clean Mo(100) surface after addition of 5.1 F/nm², recoil ejection of Mo from the surface, θ = 0° kick along the outward normal to Mo, anchored by 9 Mo-Mo and 1 Mo-F bonds, 1.48 Å below the highest atom, 0.79 nm² cell, 0 K; r2SCAN+rVV10 on r2SCAN geometries (remark: the same calculation in r2SCAN missed its lab check on differences between elements' cohesive energies; r2SCAN probably overstates the slab's magnetism); frozen-atom removal energy (to take neutral Mo far away with every atom frozen) 7.20 eV
OH-bearing amorphous SiO2 in reconstructed form, with HF added at 0.7 per nm², recoil ejection of Si(OH)2 from the surface, T = 0 K, supercell area 1.45 nm², outward normal recoil of the whole Si(OH)2 species, with its Si atom 2.52 Å deeper than the topmost atom and 2 Si–O bonds to the surface; r2SCAN+rVV10 on r2SCAN geometries (remark: not checked against measurements; a learned potential made the glass); frozen-atom removal energy (to take neutral Si(OH)2 far away with every atom frozen) 11.31 eV
Si0.5Ge0.5(100)-(2×1), with one H on each dimer atom, then modified (H replaced by Cl: 6.5 per nm²), recoil ejection of GeCl from the surface, kick along the outward normal to the group GeCl as a whole, which has 3 Ge-Si bonds to the surface and whose Ge lies 2.09 Å below the highest atom, 1.22 nm² cell at 0 K; RPBE on r2SCAN geometries (remark: not checked against measurements); frozen-atom removal energy (to take neutral GeCl far away with every atom frozen) 4.48 eV
bare TiN(111), ending in Ti, recoil ejection of N from the surface, N recoil perpendicular to and away from the surface, site 1.14 Å below the outermost atom, 6 N–Ti surface bonds, cell area 0.93 nm², 0 K; PBEsol on r2SCAN geometries (remark: not checked against measurements); frozen-atom removal energy (to take neutral N far away with every atom frozen) 9.49 eV